Simulation summary

Formula & System & Method & Remark & Result \\
\hline
bare Mo(110) & reaction MoCl5 → MoCl4* + Cl* at a full inhibitor layer of diethyl disulfide (bound by Et2S2 → 2 C2H5S*; 2.6 per nm²), less one molecule per cell,, 1.54 nm² cell & r2SCAN+rVV10 & not checked against measurements; an unconfirmed saddle; the inhibitors move aside, over an unknown barrier & TS energy relative to separated reactants -6.67 eV; activation barrier relative to the adsorbed state 0.08 eV \\
amorphous Si3N4 surface with 4.3 NH2 nm⁻² and 4.3 NH nm⁻² & reaction N-H* + MoCl5 → N-MoCl4* + HCl at a full inhibitor layer of benzenethiol (bound by PhSH + NH2* → C6H5S* + NH3; 3.4 per nm²), less one molecule per cell,, 1.16 nm² surface unit cell & rev-vdW-DF2//r2SCAN+rVV10 & not checked against measurements; from a constrained structure, not a true saddle; its edge-sharing tetrahedra may be unusually reactive; one patch of a glass that a learned potential made; the slab has a lower form & TS energy relative to separated reactants -0.67 eV; activation barrier relative to the adsorbed state 0.44 eV; shift of the transition-state energy by the inhibitor, inhibited less uninhibited surface, each at its best site 0.16 eV \\
TiN(111), with a full layer of NH in the places of the next N & reaction N-H* + RuO4 → N-RuO3(OH)*, 0.93 nm² cell & RPBE//r2SCAN+rVV10 & r2SCAN+rVV10 missed its lab check on barriers; a structure isn't fully relaxed & TS energy relative to separated reactants -0.95 eV \\
hydroxylated bixbyite In2O3(111) (3.4 bridging OH nm⁻²) & reaction O-H* + MoO2Cl2 → O-MoO2Cl* + HCl (first ligand exchange), surface cell area 1.78 nm² & HSE06-D3(BJ)//r2SCAN+rVV10 & r2SCAN+rVV10 missed its lab check on barriers & transition state energy with respect to the isolated reactants -1.43 eV; reverse reaction barrier relative to the adsorbed product state 0.21 eV \\